Formula	Symmetry	Method	Result
Ba2SbI	R-3m	hybrid DFT (HSE06)	calculated band gap 1.5 eV
Ta5GeSi2	No. 140	DFT (r2SCAN)	E_form of the lowest-energy stoichiometric antisite pair 0.29 eV